| compound | space group | theory | remark | energy of mixing ΔE_mix (reference states: SrZrO₃ and SrPbO₃, both in space group Pnma) [meV atom⁻¹] |
|---|---|---|---|---|
| monoclinic Sr₂ZrPbO₆ | P2₁/c, #14 | r²SCAN50 | doubtful: it includes the strain energy of another functional's geometry | -5.526 |